Computed values

Task: estimate the harmonic transition-state theory on r2SCAN+rVV10//rev-vdW-DF2 result for the reaction SiHCl3* → SiHCl2* + Cl* on Si-terminated CoSi2(111) precovered with 3.4 (EtCp) per nm² (supercell area of 1.49 nm²) (remark: the same calculation in rev-vdW-DF2 missed its lab check on clean surfaces' barriers; the layer has a lower arrangement that the search missed; the barrier may be too high, as the path starts above the reactants' lowest state; the barrier may be too low, as DFT didn't follow the whole path).
Answer: decadic logarithm of the forward rate coefficient in s⁻¹ at 200 °C -8.1, decadic logarithm of the forward rate coefficient in s⁻¹ at 300 °C -4.5, decadic logarithm of the forward rate coefficient in s⁻¹ at 400 °C -1.9 and log10 of the unblocked reaction probability per gas-surface encounter at 300 °C (no blocking by the layer) -17.0